DFT results

RPBE//rev-vdW-DF2 run on NO* on PF3-precovered Ir(111), 2.9 PF3 nm⁻², 1.03 nm² cell (remark: the same calculation in rev-vdW-DF2 missed its lab check on clean surfaces) finished: adsorption energy (negative if bound) = -1.49 eV, change in adsorption energy from the clean surface (positive if weaker) = 0.06 eV